DFT results

intermetallic MnPd2 in Cmcm / MACE-MPA-0 (machine-learned potential) (remark: not the ground state) / formation energy -0.22 eV per atom
TaGeSe2 in P63/mmc / HSE06 / formation energy -0.51 eV per atom
intermetallic CoNi4Ag3 in P4mm / EAM (force field) / bulk modulus 121 GPa
Y2S3 (yttrium sesquisulfide) in Fddd, -2% biaxial strain in the (001) plane / PBEsol / calculated smallest direct gap 1.492 eV [lab value: unstrained Y2S3 (monoclinic, P21/m): band gap = 2.58 eV]